First-principles data

non-crystalline Sb$_{31}$Se$_{69}$ was studied in r2SCAN+rVV10, where its density equals 4.924 g/cm³, its mean coordination equals 2.360 and its mean bond length equals 2.574 Å. non-crystalline Sb$_{32}$Se$_{68}$ was studied in r2SCAN+rVV10, where its density equals 4.928 g/cm³ and its mean coordination equals 2.365.